DFT results

1. YInGa3Al3N8 (Pm): PBEsol mixing energy relative to In2Ga3Al3N8 and Y2Ga3Al3N8 in the Pm structure 1.208 meV/atom